DFT results

## monoclinic ScInCrF$_{6}$ (1 0 0) surface [No. 5], 8.7-Å-thick slab
DFT (PBEsol) results
net spin moment: 0.4 μB/atom

## Zr8C2SO [C2/m]
MS-B86bl results
E$_{f}$: -1.0 eV atom⁻¹